DFT results

- PdNa2C2 (space group P-3m1, #164): DFT (r2SCAN) Fröhlich coupling constant for electrons 0.75, binding energy of the large electron polaron 18.5 meV, average LO phonon energy 24 meV, clamped-ion dielectric constant ε∞ for polaron modeling 6.54, static relative permittivity εs entering the polaron model 10.6
- Ga5PdCa3 (space group P-62m, #189): r²SCAN, for the best-conducting or the mean polarisation Epl of the lowest plasmon mode (best-conducting or average polarization) 12.70 eV
- NbHf2N3 (space group R3m, #160): DFT (r2SCAN) ΔHf -1.7 eV atom⁻¹
- Y2Mo3Sn4 (space group Immm), wavelength: 250, thickness: 10: DFT (PBEsol) lowest principal plasma energy 0.86 eV, plasma frequency anisotropy ωp,mid/ωp,max along the principal axes 0.87